Q: What does SevenNet-0 (machine-learned potential) give for IrRu5 (Cmmm, no. 65)?
A: The formation energy is -0.01 eV atom⁻¹.

Task: estimate the SevenNet-0 (machine-learned potential) result for Ta4Hf5 (P-3m1, no. 164).
Answer: formation energy 0.11 eV atom⁻¹

Q: What does DFT-PBEsol give for La4NiPdN4 (Cmmm, no. 65)?
A: The formation energy is -1.23 eV atom⁻¹.

Q: What does LDA+SOC give for Li2ThAs2 (P-3m1, no. 164)?
A: The formation energy is -1.01 eV atom⁻¹.

Q: What does DFT-PBEsol give for Cs4CrSiBr12 (R-3m, no. 166)?
A: The formation energy is -1.35 eV atom⁻¹.

Task: estimate the PET-OMat-S (machine-learned potential) result for Os6BSi2 (P-62m).
Answer: formation energy 0.05 eV atom⁻¹

Q: What does SCAN give for Ti3Co2Si3 (Cmcm) (remark: doubtful: it includes the strain energy of another functional's geometry)?
A: The formation energy is -0.77 eV atom⁻¹.

Task: estimate the DFT-PBEsol result for ZnRhTe (F-43m, no. 216).
Answer: formation energy -0.28 eV atom⁻¹

Q: What does DFT-r2SCAN give for MgAgAlSe3 (Cm, no. 8) (Cm order with 57% unlike pairs)?
A: The formation energy is -0.89 eV atom⁻¹.

Task: estimate the HSE06+D3(BJ) result for Se2I (C2/m, no. 12).
Answer: formation energy -0.09 eV atom⁻¹

Q: What does DFT-r2SCAN give for Fe6ZnSi (R-3m, no. 166)?
A: The formation energy is -0.06 eV atom⁻¹.

Task: estimate the DFT-r2SCAN result for MnZn (P4/mmm).
Answer: formation energy -0.10 eV atom⁻¹

Task: estimate the DFT-HSE06 result for ordered ScSi1.5Ge0.5 (Pm, no. 6) (remark: doubtful: it includes the strain energy of another functional's geometry).
Answer: formation energy -0.55 eV atom⁻¹

Q: What does DFT-r2SCAN give for LuAu4 (C2/m, no. 12) (remark: doubtful: it includes the strain energy of another functional's geometry)?
A: The formation energy is -0.62 eV atom⁻¹.

Q: What does PBEsol+D3(BJ) give for KMgCuS2 (P2/c, no. 13) (remark: doubtful: it includes the strain energy of another functional's geometry)?
A: The formation energy is -1.06 eV atom⁻¹.

Q: What does rMS-RPBEl give for Mg4Hf4Cu3AgCd4 (P-43m) (remark: doubtful: it includes the strain energy of another functional's geometry)?
A: The formation energy is -0.05 eV atom⁻¹.